Simulation summary

SrZn2F6 (strontium zinc fluoride) (C2/m) ((001)-plane biaxial strain: -2.4%) was studied in r2SCAN, where its longest Zn bond length in the first coordination shell equals 2.131 Å and its out-of-plane strain normal to (001) equals 2.545 %.